First-principles data

CsSnS3 (P-1), (110) surface, 7.2 Å film; HISS; ionization potential (IP) 6.07 eV
Ga2Se2Te (I41md), Cr substituting for Ga, 1 in 16; HSE06; a-axis lattice constant 7.395 angstrom; c-axis lattice parameter 10.83 angstrom; average bond length at the dopant site (4 nearest neighbors) 2.497 angstrom; relative change in mean atomic volume 0.300 %
MgPt9Al2 (P4/mmm); HSE12s; electronic density of states near the Fermi level (within about 0.4 eV) 0.529 states/eV per atom
BaSrZn2SiSn (P3m1); optB88-vdW; electronic density of states near the Fermi level (within about 0.4 eV) 0.321 states/eV per atom
Ru2Co7Cu7 (P3m1); PBEsol; a-axis lattice constant 2.532 angstrom; c-axis lattice parameter 32.67 angstrom
Zr6Cu2PN (C2/m); PET-OMAD-S (machine-learned potential); E_f -0.77 eV atom⁻¹
PdCu3 (I4/mmm), (100) surface, 7.4 Å film; PBEsol; surface formation energy 1.83 J m-2
PtCu5 (P2/m); PBEsol; electronic density of states near the Fermi level (within about 0.2 eV) 0.311 states/eV per atom
Sc2In3 (P4/m), (110) surface, 10.0-Å-thick slab; HSE06; electronic density of states near the Fermi level (within about 0.2 eV) 0.529 states/eV per atom
SrIrZnO5 (C2/c); MGGAC; electronic density of states near the Fermi level (within about 0.4 eV) 0.154 states/eV per atom; spin polarisation near the Fermi level 46.85 %; largest atomic spin magnetic moment 1.567 μB
HfAuZn4 (P6/mmm), (11-20) surface, 8.6-Å-thick slab; HSE06; E_vac − EF 4.23 eV
Cs2PdSb2 (C2/c), substitutional Au on the Pd site, 1 of 6 replaced; r2SCAN+D3(BJ)-ATM; substitution energy E_sub 0.71 eV
NaSbS2, thin film exposing the (001) face, thickness: approx. 11 Å; BEEF-vdW; electron affinity χ 4.31 eV
IrCu2Al9 (P4/mmm), neutral Al vacancy (site 1 of 4), supercell of 48 atoms; r2SCAN+SOC; electronic density of states near the Fermi level (within about 0.4 eV) 0.320 states/eV per atom
Y3N2 (R-3m), (11-20) surface, 3.5-Å-thick slab; r²SCAN; average distance from each atom to its closest neighbor 2.185 angstrom; z_max − z_min of the slab's atomic positions 1.854 angstrom; minimum nearest-neighbour distance 2.162 angstrom
Ruddlesden-Popper K3Cu2F7, neutral F vacancy (site 3 of 3), 24-atom host supercell, chemical potentials taken from the elemental phases; SevenNet-0 (machine-learned potential); formation enthalpy 2.86 eV
Ti5AlSb2 (C2/c), neutral Ti-on-Al antisite, 32-atom cell; r²SCAN; mean outward relaxation of the nearest neighbours around the defect -0.019 angstrom; largest displacement of a host atom 0.038 angstrom
Ba5Ca (Amm2); BEEF-vdW; electronic density of states near the Fermi level (within about 0.2 eV) 1.601 states/eV per atom
V4AuC2S (P-6m2); r2SCAN+D3(BJ)-ATM; E_f -0.69 eV atom⁻¹
La3Ga2Ge4, thin film exposing the (001) face, around 8 Å in thickness, indices relative to the ordered structure's axes, outermost Ga exchanged for Sn; optB88-vdW; electronic density of states near the Fermi level (within about 0.2 eV) 0.383 states/eV per atom
Cd3Zn3S4Te2 (Cm), neutral Te on the Zn site (site 1 of 3), 36-atom host supercell, chemical potentials taken from the elemental phases; SevenNet-0 (machine-learned potential); formation enthalpy 1.76 eV
Ag4Cu (I4/m), (110) surface, 13.4 Å film; HSE12 (remark: doubtful: it includes the strain energy of another functional's geometry); surface formation energy 0.98 J m-2
NbMo3SSe7 (P3m1), neutral Cu interstitial defect, supercell of 36 atoms; r2SCAN+rVV10; largest displacement of a host atom 0.199 angstrom
ScZr2Co (Pnma); MACE-MPA-0 (machine-learned potential); E_f -0.20 eV atom⁻¹